| formula | space group | case | theory | remark | result |
|---|---|---|---|---|---|
| ZrPt6Ag | P4/mmm | +2.4% biaxial strain in the (001) plane | MS-PBEl | - | calculated band gap 0.0 eV |
| rhombohedral Hg1 S7 Zn6 | R3m, no. 160 | - | PET-OMat-S+D3(BJ) (machine-learned potential) | without LO-TO splitting | highest zone-center phonon frequency 347 cm-1 |